With HSE06 (relaxed in HSE06), we obtain for O interstitial in amorphous Ga-Zn-O (Ga:Zn = 1:5) (at a site where it rests at charge 0 as a peroxide ion, with O bonded to Zn at 1.97 Å, Zn at 2.26 Å, Zn at 2.31 Å, Zn at 2.35 Å, and O bonded to Zn at 2.01 Å, Zn at 2.16 Å) (remark: a learned potential made the glass; not checked against measurements, and a related check on crystals missed; the RPA puts such levels lower in energy; one site in one model) an E_CBM - E(−2/0) of 1.06 eV.
Calculations on chlorine incorporated in place of oxygen in an amorphous In-Ga-O network (In-to-Ga ratio of 2 to 1) (mean over sites) with HISS (remark: a learned potential made the glass; not checked against measurements; some sites trap no further electrons; some of its traps are shallow in r2SCAN, and may ionise in a larger cell) yield an E_CBM - E(−1/+1) of -0.69 eV.
Calculations on an interstitial O2 molecule in amorphous In-Ga-Zn oxide (In:Ga:Zn = 1:1:4) (at a site beside a void where it rests at charge 0 as a triplet O2 molecule, with O bonded to no metal, and O bonded to Zn at 2.38 Å) with HISS (remark: a learned potential made the glass; not checked against measurements, and a related check on crystals missed; one site in one model) yield an E_CBM - E(−2/0) of 1.25 eV, an E_CBM - E(−1/0) of 1.39 eV and an E_CBM - E(−2/−1) of 1.12 eV.
Calculations on H interstitial in amorphous Ga-Zn-O (Ga:Zn = 1:1) (162-atom sample no. 4) with HSE06 (relaxed in HSE06) (remark: a learned potential made the glass; not checked against measurements; the RPA puts such levels lower in energy) yield a depth of the (+1/-1) level below the conduction band edge with each charge state at its most stable site and only the hydride counted at -1 of -0.24 eV and a thermodynamic (+1/-1) level measured downwards from the conduction band minimum, with the site optimized separately for each charge state of -0.23 eV.
Calculations on O interstitial in amorphous In-Zn-O (In:Zn = 1:2) (at a site where it rests at charge 0 as a peroxide ion, with O bonded to Zn at 1.99 Å, In at 2.13 Å, Zn at 2.45 Å, and O bonded to Zn at 2.08 Å, In at 2.30 Å, In at 2.31 Å) with DD-PBE0 (remark: a learned potential made the glass; not checked against measurements, and a related check on crystals missed; one site in one model; includes a lasting rearrangement of the glass) yield an E_CBM - E(−2/0) of 1.08 eV and an E(−2/0) - E_VBM of 1.62 eV.
With HSE06, we obtain for O_i in amorphous InGaZnO4 generated with a cooling rate of 270 K/ps (at a site where it rests at charge 0 as a peroxide ion, with O bonded to Ga at 2.05 Å, and O bonded to Zn at 1.98 Å, In at 2.28 Å, In at 2.29 Å) (remark: a learned potential made the glass; not checked against measurements, and a related check on crystals missed; the RPA puts such levels lower in energy; one site in one model; includes a lasting rearrangement of the glass) an E_CBM - E(−2/0) of 1.20 eV.
Calculations on an O vacancy in amorphous In-Ga oxide (In:Ga = 1:2) (mean over sites) with HISS (remark: a learned potential made the glass; not checked against measurements; some of its traps are shallow in r2SCAN, and may ionise in a larger cell) yield an E_CBM - E(0/+2) of 0.40 eV, a CTL (+2/0) depth from the CBM, including any downhill hop at each charge of 0.23 eV and an ε(+2/0) below the CBM, with both charge states at the same site of 0.58 eV.
With HSE06, we obtain for nitrogen incorporated in place of oxygen in an amorphous Ga-Zn-O network (Ga-to-Zn ratio of 5 to 1) (at an O site originally bonded to Ga at 1.84 Å, Ga at 1.92 Å, Ga at 1.96 Å) (remark: a learned potential made the glass; not checked against measurements, and a related check on crystals missed; a single hole may be bound too weakly; one site in one model) an E_CBM - E(0/+1) of 1.88 eV, an E_CBM - E(−1/0) of 1.32 eV, an E(0/+1) - E_VBM of 1.75 eV and an E(−1/0) - E_VBM of 2.31 eV.